{"compound": "Co2AsTe2", "system": "sheet, 180°-twisted bilayer, Te-on-Co stacking", "method": "HISS+SOC", "remark": "doubtful", "electron work function [eV]": 5.28}